DFT results

HSE06 predicts that a (100) slab of NiNb2Ge2 (C2/m, no. 12) (17.1 Å thick film) has a WF of 4.26 eV.
MS-PBEl predicts that the (101) surface of SrRh2Sn2 (I4/mmm) (12.3 Å film) has a theoretical electronic band gap of 0.00 eV.
HSE06 gives Co8FeCr3 (Cm, no. 8) a theoretical electronic band gap of 0.00 eV.
MS1 predicts that an O dopant on a F site (OF) (site 2 of 4) in BaBr2F8 (I-4, no. 82) (1-in-32 replacement) has a net μ_spin per cell of 1 μ_B and a highest spin moment of any atom of 0.497 μ_B.
MS1 predicts that a neutral Sn-on-Ge antisite defect (SnGe) (site 1 of 2) in ordered Sn0.375Ge0.25Si0.375 (Pmm2, no. 25) (32-atom simulation cell, with respect to the elemental phases) (remark: doubtful: it includes the strain energy of another functional's geometry) has a formation enthalpy of 0.13 eV.
HSE06 gives Be2Ge2PAs3 (C2) an E_f of -0.28 eV/atom.
r2SCAN predicts that a neutral Nb vacancy in HfNb2TiO8 (C2) (36-atom cell, from the pure elements) has a formation enthalpy of 1.32 eV.
vdW-DF2 predicts that a Si dopant on an As site (SiAs) in Sc8CAs3S3 (R-3m, no. 166) (1-in-6 replacement) (remark: doubtful: it includes the strain energy of another functional's geometry) has an energy of substitution of 1.33 eV.
GW (G₀W₀@r²SCAN) predicts that a neutral missing Ta atom (Va_{Ta}) in VTa2O6 (C2/m, no. 12) (36-atom simulation cell) has a theoretical width of the largest electronic gap close to EF of 1.995 eV and a theoretical occupied-unoccupied gap of 1.995 eV.
r2SCAN predicts that a neutral H interstitial in La2PTe (R-3m) (28-atom cell, from the pure elements) has a formation enthalpy of -0.16 eV.
TM predicts that a film with its surfaces parallel to the (100) planes of NbNaK2Se4 (~12 Å thick, indexed on the ordered crystal's axes, outermost Se replaced by Te) has a CBM depth below vacuum of 4.21 eV.
HSE06 predicts that a film with its surfaces parallel to the (010) planes of Hg4BeTe5 (~9 Å thick, indexed on the ordered crystal's axes, outermost Te replaced by Se) has a theoretical electronic band gap of 1.36 eV.
LDA gives a (010) slab of Co2Fe3Mn (Cmmm, no. 65) (17.9 Å thick film) a DOS within ~0.2 eV of EF of 1.109 states/eV per atom, a spin polarization P close to the Fermi level of 22.87 % and a highest spin moment of any atom of 2.615 μ_B.
HSE06 predicts that a neutral native Mg interstitial (Mg_{i}) in W4Zn3MgO16 (P2, no. 3) (24-atom simulation cell, with respect to the elemental phases) (remark: doubtful: it includes the strain energy of another functional's geometry) has a formation enthalpy of 0.09 eV.
BEEF-vdW predicts that Au2Pd3NiTa2 (C222, no. 21) has a DOS within ~0.4 eV of EF of 0.674 states/eV per atom and an alloy formation enthalpy from the I4/mmm parent compounds TaPd2Au and TaNi2Au of 22.34 meV atom⁻¹.
r²SCAN+D3(BJ) gives PdF4 (Cmce, no. 64) a DOS within ~0.2 eV of EF of 0.424 states/eV per atom.
r²SCAN+rVV10 predicts that a Zn dopant on a Ga site (ZnGa) in GaCo2Zr5 (I4/mcm, no. 140) (1-in-4 replacement) has a DOS within ~0.4 eV of EF of 1.009 states/eV per atom.
HSE06 gives a neutral H interstitial in CsHSe (R3m) (36-atom cell) (remark: doubtful: two programs disagree under PBEsol) a highest spin moment of any atom of 0.641 μ_B.
rVV10 gives VSnS2Se2 (Pm) an E_f of -0.54 eV/atom.
HSE06 gives a Ta dopant on a Sr site (TaSr) in double perovskite NbAlSr2O6 (1-in-8 replacement) a theoretical width of the largest electronic gap close to EF of 2.446 eV, a theoretical occupied-unoccupied gap of 1.760 eV and a net μ_spin per cell of 1 μ_B.
PBEsol predicts that the (010) surface of SrRh2B2 (Fddd) (4.7 Å film) has a surface energy per unit area of 1.63 J/m^2.
r²SCAN+rVV10 predicts that a neutral Pt-on-Te antisite defect (PtTe) (site 1 of 2) in Pt4SSe5Te2 (P1, no. 1) (24-atom simulation cell) has a DOS within ~0.4 eV of EF of 0.222 states/eV per atom.
HSE06 predicts that an In dopant on a Hg site (InHg) (site 2 of 2) in ordered Cd0.2Hg0.8Te (Cm, no. 8) (1-in-12 replacement) has a theoretical occupied-unoccupied gap of 0.000 eV.
MACE-MPA-0 (machine-learned potential) gives a neutral native Ge interstitial (Ge_{i}) in Rh2CaGe2 (I4/mmm, no. 139) (25-atom simulation cell, with respect to the elemental phases) a formation enthalpy of 2.93 eV.
r2SCAN predicts that a neutral missing O atom (VO) (next to 1 Si) in Sn2HfSiO8 (Immm, no. 71) (24-atom simulation cell, with respect to the elemental phases) has a formation enthalpy of 4.19 eV.
HSE06 predicts that a (11-20) slab of Sr2AsI (R-3m, no. 166) (9.1 Å thick film) has a theoretical lowest direct band-gap energy E_dir of 1.662 eV.
r2SCAN predicts that a neutral Nb vacancy in TaNb4Cu4Si4 (I4/m) (26-atom cell) has an average displacement of first-nearest-neighbor atoms away from the defect site of -0.028 Å and a maximum change in position of a host atom of 0.143 Å.
HSE06 gives a (100) slab of ScLa2Te2S2 (I4/mmm, no. 139) (4.8 Å thick film) a WF of 3.24 eV.
r²SCAN+rVV10 predicts that a neutral missing In atom (VIn) in InNiRh2C (P4/mmm, no. 123) (30-atom simulation cell, with respect to the elemental phases) has a formation enthalpy of 1.93 eV.
LDA gives Ca2MgS3 (Immm) (remark: doubtful: it includes the strain energy of another functional's geometry) an E_f of -2.06 eV/atom.
HSE06 gives a (100) slab of Eu2CN2Cl2 (C2/m, no. 12) (4.7 Å thick film) (remark: doubtful: it includes the strain energy of another functional's geometry) a surface energy per unit area of 0.62 J/m^2.
r2SCAN gives a Sc dopant on a Zr site (ScZr) in ordered ZrSb0.5P0.5 (P63/mmc, no. 194) (1-in-16 replacement) a length of lattice vector a of 3.842 Å, a length of lattice vector c of 13.34 Å, a doped-site bond distance d_avg, averaged over the 3 nearest neighbours of 2.618 Å and a lattice volume change on a per-atom basis of 0.082 %.